HCOOH adsorbed on amorphous SiO2 (F: 4.1 nm⁻²), coverage 0.69 per nm², intact / rev-vdW-DF2//r2SCAN+rVV10 (remark: not checked against measurements; one small patch, and a learned potential made the glass; the surface is metastable, as it has a lower form) / E_slab+ads − E_slab − E_ads,free: -0.35 eV